Computed values

(100) LaCoGe3 surface (I4mm, No. 107)
functional: r²SCAN
remark: on (100), next to Co and La
E_ads(dissociated H2, adjacent fragments, r2SCAN): -0.74 eV

(10-10) Rh2BiTe surface (P-6m2, No. 187)
functional: r²SCAN
remark: on the Bi side of (10−10), next to Rh
E_ads(dissociated H2, adjacent fragments, r2SCAN): -0.04 eV

(111) spinel MnRh2O4 surface
functional: r²SCAN
remark: on (111), next to Rh
E_ads(dissociated H2, adjacent fragments, r2SCAN): -1.19 eV

(010) Ni3Ir2Zn4GeSb surface (Cmmm, No. 65)
functional: r²SCAN
remark: on (010), next to Ge
E_ads(dissociated H2, adjacent fragments, r2SCAN): -0.04 eV

(0001) Ba7Ta6O21 surface (R-3m, No. 166)
functional: r²SCAN
remark: on (0001), next to O and Ta
E_ads(dissociated H2, adjacent fragments, r2SCAN): 1.90 eV

(001) ordered CoAs0.25P0.75 surface (P21/m, No. 11)
functional: r²SCAN
remark: on (001), next to Co and P
E_ads(dissociated H2, adjacent fragments, r2SCAN): -0.39 eV

(0001) Ba13W10O39 surface (R-3m, No. 166)
functional: r²SCAN
remark: on (0001), next to O
E_ads(dissociated H2, adjacent fragments, r2SCAN): 2.06 eV

(110) Ba12In3O4 surface (Im-3, No. 204)
functional: r²SCAN
remark: on the first side of (110), next to Ba and In
E_ads(dissociated H2, adjacent fragments, r2SCAN): -1.14 eV

(110) half-Heusler ScRhTe surface
functional: r²SCAN
remark: on (110), next to Rh and Sc
E_ads(dissociated H2, adjacent fragments, r2SCAN): -0.96 eV

RhPdAuIn2 (P2/m), (001) surface
functional: r²SCAN
remark: on the PdIn side of (001), next to In and Pd
E_ads(dissociated H2, adjacent fragments, r2SCAN): 0.28 eV

(210) orthorhombic La2TiO5 surface
functional: r²SCAN
remark: on (210), next to La and O
E_ads(dissociated H2, adjacent fragments, r2SCAN): 0.64 eV

(001) RuZnSn surface (Cmcm, No. 63)
functional: r²SCAN
remark: on (001), next to Ru
E_ads(dissociated H2, adjacent fragments, r2SCAN): -1.16 eV